First-principles data

gaseous [MnI2]2; ωB97M-V//PBE0-D3(BJ) (remark: spin-contaminated; a ground state's spin is unsure); energy of the undecet relative to the singlet 7.5 kJ/mol